{"compound": "Ru", "space_group": "P63/mmc", "system": "randomly placed interstitial O atoms, 12.0 per 100 lattice sites", "method": "LDA on PBEsol geometries", "density of states at the Fermi level [states/(eV atom)]": 0.81}
{"compound": "nickel monoaluminide", "space_group": "#221", "system": "randomly distributed N interstitials, c = 2.8/100 per lattice site", "method": "DFT-PBEsol", "density of states at the Fermi level [states/(eV atom)]": 0.38}
{"compound": "ruthenium monosilicide", "space_group": "#221", "system": "randomly distributed O interstitials, c = 6.1/100 per lattice site", "method": "DFT-PBEsol", "density of states at the Fermi level [states/(eV atom)]": 0.22}
{"compound": "Ir", "space_group": "Fm-3m", "system": "randomly placed interstitial H atoms, 12.0 per 100 lattice sites", "method": "DFT-PBEsol", "density of states at the Fermi level [states/(eV atom)]": 0.83}
{"compound": "RhAl", "space_group": "Pm-3m", "system": "randomly placed interstitial C atoms, 11.8 per 100 lattice sites", "method": "DFT-PBEsol", "remark": "a cell changed shape, which a film might not allow; not fully relaxed", "density of states at the Fermi level [states/(eV atom)]": 0.35}
{"compound": "cobalt", "space_group": "#194", "system": "free-standing [2-1-10] nanowire (d = 0.46 nm), 4 atoms/cell", "method": "r²SCAN on rescaled PBEsol geometries", "density of states at the Fermi level [states/(eV atom)]": 0.971}
{"compound": "Al3Sc", "space_group": "Pm-3m", "system": "free-standing 0.61 nm thick (100) film, 3 atomic layers, both faces Al-terminated, with 6 O atoms/nm² adsorbed in an ordered layer on the top face", "method": "PBEsol on rescaled r²SCAN geometries", "density of states at the Fermi level (per atom of the conductor) [states/(eV atom)]": 0.443}
{"compound": "niobium trialuminide", "space_group": "#139", "system": "chemical (antisite) disorder, tetragonal D022, degree of long-range order 0.50 on a scale from 0 for random to 1 for ordered", "method": "LDA on PBEsol geometries", "remark": "a cell changed shape, which a film might not allow", "density of states at the Fermi level [states/(eV atom)]": 0.46, "energy above the perfect crystal [eV/atom]": 0.246}